DFT results

Sc-Zr-Pd compound ScZrPd₆ [P4/mmm], substitutional titanium impurity at the zirconium site, site fraction 1/4 / DFT-r2SCAN / substitution energy 0.88 eV
yttrium copper telluride Y₅CuTe₄ [I4/m], substitutional silver impurity at the copper site, site fraction 1/4 / MACE-MPA-0 (machine-learned potential) / substitution energy -0.05 eV
AgCN4H4 [P-1], Pt substituting for Ag, 1 in 4 / HSE06+D3(BJ) (remark: doubtful: it includes the strain energy of another functional's geometry) / substitution energy 1.36 eV
palladium silicide [P31m], substitutional antimony impurity at the palladium site (4-fold site), site fraction 1/18 / DFT-r2SCAN / substitution energy 3.94 eV
Bi2Sb2STe5 [P-1], P substituting for Sb, 1 in 6 / r2SCAN+D3(BJ) / substitution energy 0.91 eV
yttrium nickel silicide YNi₃Si₃ [I4/mmm], substitutional gold impurity at the nickel site (5-fold site), site fraction 1/12 / DFT (LDA) (remark: doubtful: it includes the strain energy of another functional's geometry) / substitution energy 1.15 eV
VSnS₂Se₂ [Cm], substitutional iodine impurity at the selenium site (next to 1 Sn and 2 V), site fraction 1/12 / r2SCAN+D3(BJ) / substitution energy -1.00 eV
titanium triselenide [P2₁/m], substitutional tellurium impurity at the selenium site (site 3 of 3), site fraction 1/24 / HSE06+D3(BJ) / substitution energy 0.76 eV
La₄N₂Se₃ [C2/c], substitutional chlorine impurity at the selenium site (14-fold site), site fraction 1/12 / DFT-r2SCAN / substitution energy 0.00 eV
strontium chromium fluoride SrCrF₅ [C2/c], substitutional chlorine impurity at the fluorine site (site 3 of 3), site fraction 1/20 / DFT-HSE06 / substitution energy 2.52 eV
yttrium zirconium silicide Y₄ZrSi₃ [P3̄1m], substitutional hafnium impurity at the zirconium site, site fraction 1/4 / optPBE-vdW / substitution energy 0.20 eV
Mg-Y-Au compound MgYAu₂ [P6₃/mmc], substitutional manganese impurity at the magnesium site, site fraction 1/8 / PET-OMat-S (machine-learned potential) / substitution energy 1.11 eV